Within r2SCAN with HSE06 band edges, Co in an interstitial position in zincblende BP [#216] (remark: a lower state may be missing; less sure for a partly filled d or f shell) is found to have a transition level above valence band (+1/0) of 0.97 eV, a transition level below conduction band (+1/0) of 0.99 eV, a transition level above valence band (0/-1) of 1.53 eV and a transition level below conduction band (0/-1) of 0.43 eV.
Within DD-RSH-CAM, a Rh-on-Ga substitution in rhombohedral zinc indium gallium oxide ZnInGaO4 [#160] (remark: less sure for a partly filled d or f shell; the host's gap may be too wide) is found to have a transition level above valence band (+2/+1) of 0.83 eV, a transition level below conduction band (+2/+1) of 3.63 eV, a transition level above valence band (+1/0) of 1.85 eV, a transition level below conduction band (+1/0) of 2.61 eV, a transition level above valence band (0/-1) of 3.79 eV and a transition level below conduction band (0/-1) of 0.68 eV.
Within hybrid DFT (HSE06), the Li–H complex (Li_Ga–H_i) in gallium nitride GaN (total spin moment of 1 μB in the 0 charge state and 0 μB in the -1 charge state) is found to have a transition level above valence band (0/-1) of 0.55 eV and a transition level below conduction band (0/-1) of 2.66 eV.
Within hybrid DFT (HSE06), a N-on-O substitution in magnesium oxide MgO (remark: the host's gap may be too narrow; not checked against measurements) is found to have a transition level above valence band (+1/0) of 1.06 eV, a transition level below conduction band (+1/0) of 5.48 eV, a transition level above valence band (0/-1) of 2.44 eV and a transition level below conduction band (0/-1) of 4.10 eV.